[HSE06] monoclinic Si3GeC6 in Cm: mean bond length at the Si site for 2-fold coordination = 1.887 Å, mean bond length at the Ge site for 2-fold coordination = 1.900 Å